{"compound": "HN(CH3)2 adsorbed on Al-terminated D023-ZrAl3(110)", "method": "r²SCAN+rVV10//rev-vdW-DF2", "remark": "the same calculation in rev-vdW-DF2 missed its lab check", "ΔE_ads (negative for stable adsorption) [eV]": -1.35, "reaction energy to form it from the gases CH4, NH3 and H2 [eV]": 0.76}
{"compound": "GaN (P63mc) with Hg on 6.25% of the Ga sites (2.7×10²¹ cm⁻³)", "system": "periodic array of neutral dopants, at the undoped r2SCAN lattice, no spin-orbit coupling", "method": "LAK on r²SCAN geometries", "remark": "not checked against measurements", "shift of the conduction band minimum on doping, referenced to the host atomic cores [eV]": -0.106, "conduction-band-edge spectral weight after doping [%]": 97, "Hg contribution to the conduction band minimum [%]": 5.7, "exchange splitting of the conduction band minimum (minority minus majority spin) [eV]": 0.072}
{"compound": "gaseous GaCl3(OMe2)", "system": "name: trichloro(dimethyl ether)gallium", "method": "binary-encounter-Bethe (BEB) theory on G0W0 levels//ωB97X-D3(BJ)", "remark": "not checked against measurements", "electron energy at the ionization cross section maximum [eV]": 75}
{"compound": "amorphous In2O3", "system": "O atom (bonded to 4 In at 2.15 to 2.23 Å), defect-free, quenched sample 6", "method": "r2SCAN", "remark": "such values missed their lab check; a learned potential made the glass", "electric quadrupole coupling constant C_Q of the O-17 nucleus [MHz]": 1.28, "η_Q": 0.43}
{"compound": "amorphous mixed oxide of indium, gallium and zinc in the atomic proportions 5:1:3", "system": "Zn atom (bonded to 4 O; 3.80 Å from the defect) at interstitial H (charge +1; as a hydroxyl; nearest metals Zn at 2.4 Å, Ga at 2.4 Å, In at 2.4 Å, In at 2.5 Å and Zn at 2.6 Å)", "method": "r2SCAN", "remark": "not checked against measurements; a learned potential made the glass; without the cell's charged background, about 0.2 eV higher per unit of positive charge; with the core hole its sign may differ", "initial-state zinc 1s core-electron binding energy minus its mean value in the film without defects [eV]": 0.40, "initial-state Zn 1s core-level binding energy shift relative to the same atom in the defect-free structure [eV]": 0.06}
{"compound": "amorphous In-Zn mixed oxide with a molar In-to-Zn ratio of 2:1", "system": "O atom (bonded to 3 In and 1 Zn at 2.00 to 2.28 Å), defect-free, quenched sample 6", "method": "HSE06 on r²SCAN geometries", "remark": "such values missed their lab check; a learned potential made the glass", "electric quadrupole coupling constant C_Q of the O-17 nucleus [MHz]": 2.37}
{"compound": "wurtzite-type AlN with gallium substituted on 4.17% and gadolinium on 4.17% of the cation sites", "system": "stress-free, one quasi-random Al44Ga2Gd2N48 cell, uniform polarization reversal through the layered hexagonal structure", "method": "HSE06 on r²SCAN+rVV10 geometries", "remark": "not checked against measurements", "polarization reversal barrier [meV per formula unit]": 244.0}
{"compound": "C-substituted BP (F-43m, P-site dopant fraction 3.12%, dopant concentration 1.3×10²¹ cm⁻³)", "system": "periodic array of neutral dopants, at the undoped r2SCAN lattice, no spin-orbit coupling", "method": "r2SCAN", "remark": "not checked against measurements", "calculated host bandgap before doping [eV]": 1.412}
{"compound": "CH3CHCH2 adsorbed on Al/Ru-terminated RuAl(110)", "method": "RPBE//rev-vdW-DF2", "remark": "the same calculation in rev-vdW-DF2 missed its lab check", "ΔE_ads (negative for stable adsorption) [eV]": -0.47, "E_form using CH4 gas and H2 gas as references [eV]": 2.57}
{"compound": "zinc-blende GaAs", "space_group": "F-43m", "system": "complex formed by H at an interstitial site and antisite Ga on the As sublattice, in its lowest form at each charge", "method": "DD-r²SCAN", "lowest eigenvalue of the elastic dipole tensor in charge state 0 (positive for lattice expansion) [eV]": 0.8, "intermediate principal elastic dipole component, charge 0 (sign convention: positive = expansive) [eV]": 7.5, "maximum eigenvalue of the elastic dipole tensor P_ij for q = 0 (positive = expansive) [eV]": 7.7}
{"compound": "freestanding (100)-oriented tetragonal HfO2 (P42/nmc) thin film with a thickness of 8 cation layers", "system": "indexed on a 3.6 × 3.6 × 5.2 Å cell, 2×1 cell, bare", "method": "r²SCAN+rVV10", "remark": "this method missed its lab check; it may have no barrier to the lower form; only metastable", "bulk-referenced out-of-plane strain between cation planes 7 and 8 (labeled from the higher-vacuum-level side) [%]": -15.2}
{"compound": "amorphous SiO2 terminated by -OSi(CH₃)₃ at 2.1 nm⁻² and -OH at 2.1 nm⁻²", "system": "etch step (*O)3Si(OSi(CH3)3) + HF(g) + HF(g) → (*O)2SiF(OSi(CH3)3) + *OH + HF(g) (HF breaking the Si-O back bond, with a second HF as the proton's relay), at the Si that starts bonded to O at 1.60, O at 1.60, O at 1.66 and O at 1.66 Å, whose 1.66 Å bond breaks, 1.45 nm² cell", "method": "RPBE//r²SCAN+rVV10", "remark": "not checked against measurements; one patch of a glass that a learned potential made; one site of one small amorphous model; the reference surface relaxed to a lower form", "E_coads (both molecules before reaction, negative when bound) [eV]": -0.64, "reaction energy ΔE_r (free reactants → free products) [eV]": -0.19, "overall reaction energy at the best site identified (reactants and products both separated) [eV]": -1.26, "ΔE_rxn from isolated reactants to adsorbed products (before desorption) [eV]": -0.47}
{"compound": "the reaction Mo(NH3)I2* → Mo(NH2)(HI)I* on Mo/N-terminated β-Mo2N(001)", "method": "harmonic transition-state theory on RPBE//rev-vdW-DF2", "remark": "the barrier may be far too high, as the path may not begin at the reactant's lowest pose; only an estimate, as no saddle converged", "log10 k_f(200 °C) in s⁻¹": -10.6, "log10 k_f(300 °C) in s⁻¹": -6.3, "log10 k_f(400 °C) in s⁻¹": -3.2, "log10(k_rev/s⁻¹) at 300 °C": 2.8}
{"compound": "Si(110) with a monolayer of H (one on each outermost Si atom)", "system": "etch step (*Si)(*SiH)2Si• + CH3Cl(g) → (*Si)(*SiH)2SiCl + CH3(g) (the dangling bond taking Cl from CH3Cl), 1.25 nm² cell", "method": "RPBE//r²SCAN+rVV10", "remark": "r2SCAN+rVV10 missed its lab check on barriers; semilocal DFT tends to lower or remove radicals' barriers", "E(TS) − E(adsorbed reactants) [eV]": 0.41, "transition-state energy minus the sum of the isolated reactant energies [eV]": 0.51, "backward activation energy E_a,b (adsorbed products as reference) [eV]": 0.62, "overall activation energy (maximum energy rise from any state to any later state, desorption included) [eV]": 0.51}
{"compound": "β-Ga2O3", "space_group": "C2/m", "system": "complex formed by a Ca-for-Ga substitution and a C-for-O substitution, charge 0, spin 1/2, on the O site with 3 Ga at a mean 1.91 Å and the Ga site with 6 O at a mean 2.00 Å, about C1 symmetry, nucleus: Ca with 5 O at 2.16 to 2.34 Å and 1 C at 2.58 Å, part of the defect, 2.58 Å from the atom with the most spin", "method": "PBEsol on HSE06 geometries", "C_Q(⁴³Ca) [MHz]": -5.28, "integrated spin magnetization in the atom's Voronoi volume [electrons]": 0.042}
{"compound": "zinc-blende GaP", "space_group": "F-43m", "system": "complex formed by a P vacancy and a Mg-for-Ga substitution, charge -3, spin 1/2, about Cs symmetry, nucleus: P with 4 Ga at 2.33 to 2.43 Å, 2.43 Å from the atom with the most spin, mean of 2 alike", "method": "HSE06", "remark": "the isotropic part lacks core polarization", "³¹P A-tensor principal component of least magnitude [MHz]": 56.3, "³¹P hyperfine parameter A_yy (principal value of intermediate magnitude) [MHz]": 57.4, "³¹P HFC A_zz (principal value of largest magnitude) [MHz]": 79.0}
{"compound": "a single Hf adatom on Rh(111)", "method": "transition-state theory on PBEsol", "remark": "the same calculation in r2SCAN+rVV10 missed its lab check on barriers", "Γ_hop per path in the easiest direction at 25 °C [s⁻¹]": 6e+06, "Γ_hop per path in the easiest direction at 100 °C [s⁻¹]": 7.6e+07, "Γ_hop per path in the easiest direction at 250 °C [s⁻¹]": 1.4e+09, "Γ_hop per path in the easiest direction at 400 °C [s⁻¹]": 6.8e+09}
{"compound": "Ce-substituted Pbca HfO2 (antipolar orthorhombic), Ce/(all cations) = 12.5%", "system": "clamped to the polar phase's (111) plane at 0% biaxial strain, in its own lowest orientation, one quasi-random Hf28Ce4O64 cell", "method": "r2SCAN", "remark": "not checked against measurements", "total energy relative to the ferroelectric orthorhombic (Pca2_1) film [meV per formula unit]": -4.4}
{"compound": "gas-phase ligand exchange AlF3 + Al(N(CH3)2)3 → Al(N(CH3)2)F2 + Al(N(CH3)2)2F", "method": "collision theory for hard spheres 5 Å across", "remark": "not checked against measurements; no saddle was found, and the real rate may be far lower; the pair may be trapped as a complex", "upper limit to log₁₀ k at 100 °C (high-pressure limit, k in cm³ molecule⁻¹ s⁻¹)": -9.5, "upper limit to log₁₀ k at 200 °C (high-pressure limit, k in cm³ molecule⁻¹ s⁻¹)": -9.5, "upper limit to log₁₀ k at 300 °C (high-pressure limit, k in cm³ molecule⁻¹ s⁻¹)": -9.4, "upper limit to log₁₀ k at 400 °C (high-pressure limit, k in cm³ molecule⁻¹ s⁻¹)": -9.4}
{"compound": "GaAl3P4", "space_group": "P-43m", "system": "K-for-Ga substitution, an ordered alloy, in the growth that favours it most, with chemical potentials relative to the elements of -0.84 eV for K and -0.66 eV for Ga", "method": "r²SCAN with HSE06 band edges", "remark": "a lower state may be missing; not converged with the cell's size; not checked against measurements", "E_form at the VBM (q = +3) [eV]": 3.98}
{"compound": "Pt2Si", "space_group": "I4/mmm", "system": "freestanding 0.2 nm (112) film, 1 atomic layer, 300 K, current along [11-1]", "method": "r2SCAN", "remark": "not checked against measurements", "conductance per unit width in the ballistic limit [G₀/nm]": 2.70, "conductance per unit cross-section in the ballistic limit [×10¹⁵ S/m²]": 1.03, "ballistic conductance per area normalized to the bulk value": 1.28, "conductivity normalised by its bulk value at the same constant τ": 1.25}
{"compound": "reaction AlH3(N(CH3)3)* → AlH2(N(CH3)3)* + H* on Al-terminated θ-CuAl2(001) precovered with 6.2 I per nm²", "system": "1.46 nm² cell", "method": "optB88-vdW//rev-vdW-DF2", "remark": "the same calculation in rev-vdW-DF2 missed its lab check on clean surfaces' barriers; it binds differently on the clean surface", "transition-state destabilisation relative to the clean surface, both energies referenced to the gas (positive = less stable) [eV]": 0.53}
{"compound": "clean MgO(100)", "system": "I atom (bonded to Si, and to Mg of the surface; one of 2 alike) of intact adsorbed SiH2I2, coverage 0.71 per nm²", "method": "PBEsol ΔSCF on r²SCAN+rVV10 geometries", "remark": "its lab check passed, but had no case like this", "E_B(I 3d5/2) (adsorbate-free surface E_vac = 0, calibrated to one experimental line) [eV]": 623.91}
{"compound": "aqueous-phase oxidation of the Si-Si bond of SiF3-Si(SiH3)(GeH3)2 (SiGe cluster model) by PAA", "system": "3 further explicit waters, etchant at 1 mol/L, multistep oxidation", "method": "LC-ωPBE-D3(BJ)/SMD//B3LYP-D4", "remark": "this method missed its lab check; the change with temperature is unreliable", "per-bond log10 TST rate (rate in s⁻¹) for 1 M etchant at T = 80 °C": 2.8}
{"compound": "InSb (F-43m) with Zn on 3.12% of the In sites (4.5×10²⁰ cm⁻³)", "system": "periodic array of neutral dopants, at the undoped r2SCAN+rVV10 lattice, no spin-orbit coupling", "method": "TASK on r²SCAN geometries", "remark": "the same calculation in HSE06 missed its lab check", "calculated ΔE_g (undoped host, same hole density, jellium background) [eV]": 0.004, "increase in the absorption threshold energy on adding the same number of holes to the undoped host in jellium [eV]": 0.410, "hole optical effective mass (undoped host, same hole concentration, jellium background) [m_e]": 0.364, "unscreened plasma energy of the undoped host at the same hole concentration with a jellium background [eV]": 1.31}
{"compound": "amorphous mixed oxide of indium, gallium and zinc in the atomic proportions 3:2:1", "system": "O atom (bonded to 2 In and 1 Ga; 3.17 Å from the defect) at an O vacancy (charge +2; the missing O was bonded to 1 In and 2 Ga; nearest metals In at 2.2 Å, Ga at 2.4 Å, Ga at 3.2 Å, In at 3.7 Å and Ga at 3.8 Å)", "method": "LAK on r²SCAN geometries", "remark": "such values missed their lab check; a learned potential made the glass", "electric quadrupole coupling constant C_Q of the O-17 nucleus [MHz]": 4.41}
{"compound": "Mo", "space_group": "Im-3m", "system": "H interstitial at a ⟨100⟩ edge dislocation, Burgers vector ⟨100⟩, line along ⟨011⟩, glide plane (011), one defect per 8.9 Å of line", "method": "r²SCAN on PBEsol geometries", "remark": "this method missed its lab check in other metals", "E_b to the dislocation, positive if attractive [eV]": 1.14}
{"compound": "gas-phase formation of MoO(NH2)2Cl2 and HCl from MoO(NH2)Cl3 and NH3 by protonolysis", "method": "collision-limit rate theory on ωB97M-V//ωB97X-D3(BJ)", "remark": "this method missed its lab check on rates; no saddle was found, and the real rate may be far lower; a second search found a slower path, over a saddle", "upper limit to log₁₀ k at 100 °C (high-pressure limit, k in cm³ molecule⁻¹ s⁻¹)": -12.2, "upper limit to log₁₀ k at 200 °C (high-pressure limit, k in cm³ molecule⁻¹ s⁻¹)": -11.7, "upper limit to log₁₀ k at 300 °C (high-pressure limit, k in cm³ molecule⁻¹ s⁻¹)": -11.4, "upper limit to log₁₀ k at 400 °C (high-pressure limit, k in cm³ molecule⁻¹ s⁻¹)": -11.1}
{"compound": "gaseous SiMe3(O2CH)", "system": "name: (formato)trimethylsilane", "method": "binary-encounter-Bethe (BEB) theory on G0W0 levels//ωB97X-D3(BJ)", "remark": "not checked against measurements", "ionization rate constant K_iz for Maxwellian electrons at T_e = 2 eV [m³/s]": 2.3e-16, "ionization rate constant K_iz for Maxwellian electrons at T_e = 3 eV [m³/s]": 2.4e-15, "ionization rate constant K_iz for Maxwellian electrons at T_e = 5 eV [m³/s]": 1.9e-14, "ionization rate constant K_iz for Maxwellian electrons at T_e = 10 eV [m³/s]": 1.1e-13}
{"compound": "commensurately grown Si0.5Ge0.5 on the (001) surface of silicon", "system": "Si atom (bonded to 3 Si at 2.35 to 2.48 Å; 2.1 Å from the defect's centre; 2.4 Å into the Si from the interface) at a Si vacancy (charge 0; 3.4 Å into the Si from the interface) in a stack", "method": "HSE06", "remark": "one small model of the interface", "q_Si (IAO, ground state) [e]": -0.02}
{"compound": "hydrogenated amorphous silicon (a-Si:H) containing 10% hydrogen (H12Si108 supercell)", "system": "reaction Si-Si + CH3OH → Si-OCH3 + H-Si of one molecule with one Si-Si bond, at one 2.38 Å bond picked as typical, with the attacked Si bonded to 4 Si, and the leaving Si to 4 Si at angles of 96°, 110° and 131° to the bond, in the product", "method": "r²SCAN+rVV10", "remark": "a learned potential made the glass; the search may have missed a lower form", "Bader charge on the attacked Si atom [e]": 0.73, "net Bader charge on the departing Si [e]": 0.32, "Bader charge q of the O from the incoming molecule [e]": -1.38, "QTAIM charge of the transferred H atom [e]": -0.65}
{"compound": "the reaction H2* + Cl* → HCl* + H* on Co/Si-terminated CoSi(100) precovered with 8.5 Cl per nm²", "system": "1.17 nm² cell", "method": "harmonic transition-state theory on RPBE//rev-vdW-DF2", "remark": "the surface itself rearranges; the layer rearranges into a higher form than its reference, and a lower one may exist; the barrier may be too high, as the path starts above the reactants' lowest state", "log10 of the forward rate constant in site⁻¹ s⁻¹ at 200 °C and unit coverages": 5.3, "log10 of the forward rate constant in site⁻¹ s⁻¹ at 300 °C and unit coverages": 6.6, "log10 of the forward rate constant in site⁻¹ s⁻¹ at 400 °C and unit coverages": 7.5}